| crystal | symmetry | case | method | remark | result |
|---|---|---|---|---|---|
| Cs2HgSn(3 1 1) | Cmcm, orthorhombic | - | DFT (r2SCAN) | perhaps lowered by a distortion | surface energy 0.3 J/m2 |
| K2BaFe6O11 | P4bm, tetragonal | - | r2SCAN+U | - | volume 16 Å³/atom |
| MnFeF5 | C2/c, monoclinic | - | r2SCAN+U | - | volume 13 Å³/atom |
| cubic spinel cobalt ferrite | - | - | r2SCAN+U | - | volume 11 Å³/atom |
| Tl3In2O5(OH)5 | Pmn21 | (010) surface | r2SCAN+rVV10 | - | ionization energy 5.8 eV |
| lithium iron nitride | Pmma, orthorhombic | - | hybrid DFT (HSE06) | - | calculated least direct gap 3.06 eV |
| Tl2SnS2 | P-3m1, trigonal | - | r2SCAN+rVV10 | - | net magnetic moment 0.0 μB/atom |
| HgSnSe(0 1 0) | Cmme, orthorhombic | - | r2SCAN+rVV10 | - | surface energy 0.4 J/m2 |
| AgNbO4 | P2/c, monoclinic | - | DFT (r2SCAN) | - | density 6.01 g/cm³; energy above competing phases 126 meV/atom; cohesive energy 5.07 eV/atom |
| Na4Li2ZrTi3Te9 | P3m1, trigonal | - | DFT (r2SCAN) | the magnetic order is undecided | largest atomic moment 0.97 μB; magnetisation 0.08 T; size of the spin polarisation at Fermi level 71 %; lead of parallel spins over the best other order 0.0 meV per magnetic atom |
| LaNdAcMnPO3Te | R-3m, rhombohedral | - | hybrid DFT (HSE06) | 4f moments left out | net magnetic moment 0.0 μB/atom |
| Au5B3O12 | Pccm | no spin | DFT (r2SCAN) | - | volume 12 Å³/atom |